{"formula": "ordered SrI0.5Cl1.5", "sg": "Amm2", "xc": "r2SCAN+rVV10", "distance to the convex hull [meV per atom]": 94, "cohesive energy (E_coh) [eV/atom]": 4.15, "crystal density [g/cm3]": 3.13, "DFT+SOC formation energy [eV/atom]": -2.603}